Simulation summary

## amorphous SiO2 with 4.1 OH per 100 Å² of surface, (tert-butyl)phosphine adsorbed, cell footprint 1.45 nm²
rev-vdW-DF2//r²SCAN+rVV10 results
remark: not checked against measurements; one patch of a glass that a learned potential made; the slab has a lower form
adsorption energy for molecular (undissociated) adsorption, negative if favorable: -0.81 eV